Task: estimate the DFT (r2SCAN) result for Rh2PdZn3 (Cmmm).
Answer: absorption cross section per particle volume (C_abs/V) for a small sphere immersed in water, 400 to 700 nm 19 μm²/μm³ and absorption cross section per particle volume (C_abs/V) for a small sphere immersed in water, 700 to 1350 nm 7.0 μm²/μm³

Q: What does DFT (r2SCAN) give for ScHfSnC (P-3m1)?
A: The absorption cross section per particle volume (C_abs/V) for a small sphere immersed in water, 400 to 700 nm is 16 μm²/μm³ and the absorption cross section per particle volume (C_abs/V) for a small sphere immersed in water, 700 to 1350 nm is 5.2 μm²/μm³.

Task: estimate the DFT (r2SCAN) result for HgCd5O6 (C2/m).
Answer: absorption cross section per particle volume (C_abs/V) for a small sphere immersed in water, 400 to 700 nm 7.4 μm²/μm³ and absorption cross section per particle volume (C_abs/V) for a small sphere immersed in water, 700 to 1350 nm 0.88 μm²/μm³

Task: estimate the DFT (r2SCAN) result for Y₃NiIr₂In₃ (P6̄2m, #189).
Answer: absorption cross section per particle volume (C_abs/V) for a small sphere immersed in water, 400 to 700 nm 16 μm²/μm³ and absorption cross section per particle volume (C_abs/V) for a small sphere immersed in water, 700 to 1350 nm 5.6 μm²/μm³

Q: What does DFT (r2SCAN) give for Sc2PtSn (P21/m)?
A: The absorption cross section per particle volume (C_abs/V) for a small sphere immersed in water, 400 to 700 nm is 18 μm²/μm³ and the absorption cross section per particle volume (C_abs/V) for a small sphere immersed in water, 700 to 1350 nm is 3.9 μm²/μm³.

Q: What does DFT (r2SCAN) give for Ca₂Pd₄GaSb₃ (P4̄m2, #115)?
A: The absorption cross section per particle volume (C_abs/V) for a small sphere immersed in water, 400 to 700 nm is 32 μm²/μm³ and the absorption cross section per particle volume (C_abs/V) for a small sphere immersed in water, 700 to 1350 nm is 5.9 μm²/μm³.

Task: estimate the DFT (r2SCAN) result for TaPt₆Zn (P4/mmm, #123).
Answer: absorption cross section per particle volume (C_abs/V) for a small sphere immersed in water, 400 to 700 nm 7.7 μm²/μm³ and absorption cross section per particle volume (C_abs/V) for a small sphere immersed in water, 700 to 1350 nm 2.8 μm²/μm³

Task: estimate the DFT (r2SCAN) result for Au₆Zn₈In (R3̄, #148).
Answer: absorption cross section per particle volume (C_abs/V) for a small sphere immersed in water, 400 to 700 nm 15 μm²/μm³ and absorption cross section per particle volume (C_abs/V) for a small sphere immersed in water, 700 to 1350 nm 4.5 μm²/μm³